First-principles data

| crystal | space group | theory | mean plasma energy ħω_p [eV] |
|---|---|---|---|
| SmPt2Si2 | No. 129 | r2SCAN, from the Fermi surface | 4.85 |